Simulation summary

Sn4PbGe3Se2Te6 (Pm); DFT-r2SCAN (remark: doubtful: it includes the strain energy of another functional's geometry); mixing energy relative to Sn2Ge2SeTe3 and Sn2Pb2SeTe3 in the R3m structure 2.674 meV per atom